Formula, Case, Functional, Remark, Result
"Si(100)-(2×1), with one Cl on each dimer atom", "etch step (*Si)2SiCl2 → the surface without it + SiCl2(g) (SiCl2 leaving; once the site has reacted with 1 HCl), 1.18 nm² cell", transition-state theory on r2SCAN+rVV10, this method missed its lab check on barriers; includes the strain of a crowded layer; the products lie above the transition state, "base-10 logarithm of the rate constant over the barrier, in s⁻¹, at 25 °C -25.9; base-10 logarithm of the rate constant over the barrier, in s⁻¹, at 250 °C -8.9; base-10 logarithm of the rate constant over the barrier, in s⁻¹, at 600 °C 0.2"
"Co–Ir pair (neutral atoms, isolated)", "lowest-energy electronic solution found, vs. two non-interacting atoms", scalar-relativistic LDA, "not checked against measurements; lacks spin-orbit coupling, which matters here", interaction energy at a separation of 1 Å 135.8 eV; interaction energy at a separation of 1.1 Å 79.08 eV; interaction energy at a separation of 1.2 Å 45.29 eV; interaction energy at a separation of 1.3 Å 24.90 eV; interaction energy at a separation of 1.4 Å 12.55 eV; interaction energy at a separation of 1.5 Å 5.005 eV
amorphous InGaZnO_x (In/Ga/Zn molar ratio 1/1/4), "O atom (bonded to 5 Zn; to 4 Zn without the defect; 2.77 Å from the defect) at interstitial H (charge -1; as H on metal; nearest metals Zn at 1.6 Å, Zn at 2.0 Å, Zn at 2.5 Å, Zn at 2.7 Å and Zn at 3.1 Å)", LAK on r2SCAN geometries, such values missed their lab check; a learned potential made the glass; usually not the lowest form at this charge, ¹⁷O quadrupole coupling C_Q (eQV_zz/h) 3.42 MHz
undercoordinated Si atom with three O neighbours near the interface of 4H-SiC/SiO2 on the polar faces of the 4H-SiC, "4.6 Å into the amorphous SiO2 from interface 1, the Si face, (0001), of 4H-SiC against SiO2, total charge 0, reaction: Si• + HF → Si-F + H", HISS, "one path at one site in one model; the released atom ends up bonded, not free; an end point may not be fully relaxed; the reactants have a lower arrangement; not checked against measurements", total-energy change from initial to final state -3.47 eV